DFT results

Calculations on an F atom (bonded to P) of intact adsorbed PF5 on hydroxyl-covered (0001) face of alpha-Al2O3 bearing 15.3 bridged OH groups per square nanometre (areal coverage of 0.73 per square nanometer) with PBEsol ΔSCF on r2SCAN+rVV10 geometries (remark: not checked against measurements; at best metastable, as a reacted form is lower; a bond of the surface opens) yield a core-level F 1s binding-energy shift (relative to F bonded to P in gaseous PF5, 1.54 Å from its heavy neighbour) of -4.32 eV.